DFT results

cubic potassium telluride (Fm-3m, cubic), uniaxial strain ∥ [001]: +1.5% / SCAN / calculated smallest valence-to-conduction band gap at the same k-point: 2.620 eV
Pb4Cd2S3Se3 (C2/m), +2.25% uniaxial strain along [010], other dimensions held / GW (G₀W₀@r2SCAN) / calculated smallest valence-to-conduction band gap at the same k-point: 1.154 eV
monoclinic Cs<sub>2</sub>HfCl<sub>4</sub>Br<sub>2</sub> (C2/m, monoclinic), +2% (100) biaxial strain / HSE06 hybrid DFT / calculated smallest valence-to-conduction band gap at the same k-point: 5.009 eV
Mg3HgSe4 (P-43m), +2.4% biaxial strain in the (111) plane, other dimensions held / PBEsol+D3 / calculated smallest valence-to-conduction band gap at the same k-point: 1.138 eV
RuAl2 (Fddd), +1.5% uniaxial strain along [010], other dimensions held / r2SCAN meta-GGA / calculated smallest valence-to-conduction band gap at the same k-point: 1.310 eV
rhombohedral KAg<sub>2</sub>RhF<sub>6</sub> (R-3, rhombohedral) / r2SCAN meta-GGA / calculated smallest valence-to-conduction band gap at the same k-point: 2.295 eV
monoclinic KSnFI<sub>2</sub> (P2<sub>1</sub>/m, monoclinic) / HSE06 hybrid DFT / calculated smallest valence-to-conduction band gap at the same k-point: 3.253 eV
monoclinic CaMg<sub>5</sub>Se<sub>6</sub> (C2/m, monoclinic), +1% (100) biaxial strain / PBE0 / calculated smallest valence-to-conduction band gap at the same k-point: 3.871 eV
orthorhombic GeSi<sub>5</sub>C<sub>6</sub> (Pmm2, orthorhombic), cell parameters taken from SnSi<sub>5</sub>C<sub>6</sub> / DFT (PBEsol) / calculated smallest valence-to-conduction band gap at the same k-point: 1.272 eV
tetragonal CsKRb<sub>2</sub>Li<sub>4</sub>Te<sub>4</sub> (I4mm, tetragonal), -1.5% (001) biaxial strain / HSE06 hybrid DFT / calculated smallest valence-to-conduction band gap at the same k-point: 3.122 eV
monoclinic BiSAt (P2<sub>1</sub>/m, monoclinic), uniaxial strain ∥ [100]: +4.5% / r2SCAN+D3(BJ) / calculated smallest valence-to-conduction band gap at the same k-point: 1.879 eV
BaS (P63/mmc) / MS-PBEl / calculated smallest valence-to-conduction band gap at the same k-point: 2.720 eV; vs lab value: BaS (phase not stated): smallest direct gap 3.94 eV (2 K, at X)